harmonic transition-state theory on RPBE//rev-vdW-DF2 gives elimination of one (CH₃)₃CN ligand from surface-bound Mo((CH₃)₃CN)2(N(CH₃)₂)2, leaving Mo((CH₃)₃CN)(N(CH₃)₂)2* and (CH₃)₃CN* on Mo(321) with a 16.2 B/nm² precoverage (1.67 nm² cell) (remark: an adsorbed state may be short-lived; the barrier may be far too high, as the path may not begin at the reactant's lowest pose; the surface itself rearranges; only an estimate, as no saddle converged; may be too fast, as any rise to the separated fragments isn't counted) a log10(k_f/s⁻¹) at 200 °C of 1.5, a log10(k_f/s⁻¹) at 300 °C of 3.4 and a log10(k_f/s⁻¹) at 400 °C of 4.8. harmonic transition-state theory on rev-vdW-DF2 predicts that the transfer of the cyclo[CCHCHCHCHCH] ligand from Ru(cyclo[CCHCHCHCHCH])(chd)* to the Ru(0001) surface, leaving Ru(chd)* (chd: 1,3-cyclohexadiene) (remark: this method missed its lab check on barriers; an adsorbate's ring lies on the surface, and has nearly left its metal) has a log10(k_f/s⁻¹) at 200 °C of 7.6, a log10(k_f/s⁻¹) at 300 °C of 8.5 and a log10(k_f/s⁻¹) at 400 °C of 9.2.